Calculated properties

When the etch step (*N)3Si(NH2) + HF(g) + H2O(g) → (*N)3SiF + H2O(g) + NH3(g) (HF replacing NH2, with H2O as the proton's relay) on β-Si3N4(10-10) with 4.5 NH2 and 4.5 NH per nm² (1.32 nm² cell) is calculated with r2SCAN+rVV10, the length of the new Si-F bond in the product is 1.62 Å.